When Al3ZnAu4Sr2 (#115) is calculated with r2SCAN meta-GGA, the interband part of Im ε(ω) at a photon energy of 3 eV is 6.1 and the interband part of Im ε(ω) at a photon energy of 5 eV is 5.8. When Al6NbTa (#123) is calculated with r2SCAN meta-GGA, the enthalpy of formation is -0.43 eV atom⁻¹. When CoZnTe3O8 (#5) is calculated with r²SCAN+U, the compression modulus is 52 GPa. We ran r²SCAN+rVV10 on IrPdSe6 (#2) and found that its stiffness matrix element C45 is 0.0 GPa, its stiffness matrix element C46 is -6.7 GPa and its stiffness matrix element C56 is 0.1 GPa.